Simulation summary

BBr3 (P63/m), at 8 GPa; PBEsol+D3; V/N: 21 Å^3/atom
TaNbMn2Ni4 (P4/mmm), -0.5% uniaxial strain along [001]; r2SCAN; V/N: 13 Å^3/atom
Rb2Ge3Te5 (C2/m); PBEsol; V/N: 35 Å^3/atom
ZrNbMo2Cr4C4 (I4mm), at 5 GPa; PBEsol; V/N: 11 Å^3/atom
LiCoC4O4 (P-43m), at 6 GPa; PET-OMat-S (machine-learned potential); V/N: 15 Å^3/atom
Mn2Rh5Cu (I4/mmm), at 12 GPa; PET-OMat-S (machine-learned potential) (remark: not the ground state); V/N: 12 Å^3/atom
CsPbH (P21/m); r2SCAN; V/N: 36 Å^3/atom
Ti3Pd5 (P4/mmm), +1.2% uniaxial strain along [100]; HSE06; V/N: 15 Å^3/atom
CTe2 (P42/mnm); HSE06+D3; V/N: 40 Å^3/atom
MgTiZn (P4/nmm); PET-OMat-S (machine-learned potential); V/N: 18 Å^3/atom
VHf2SeS5 (Cm), at 3 GPa; r2SCAN+rVV10; V/N: 20 Å^3/atom
GeSi7 (R-3m); HSE06; V/N: 22 Å^3/atom
CaVCrB6 (Imm2), -0.8% biaxial strain in the (001) plane; HSE06; V/N: 9 Å^3/atom
CsBe4As3 (P4/mmm); PET-MAD-S 1.6 (machine-learned potential); V/N: 19 Å^3/atom
La12PdAuIn4 (P-62m), -2.25% biaxial strain in the (0001) plane; r2SCAN; V/N: 32 Å^3/atom
Rh4AuIn3 (P4/mmm); PET-OMat-S (machine-learned potential); V/N: 17 Å^3/atom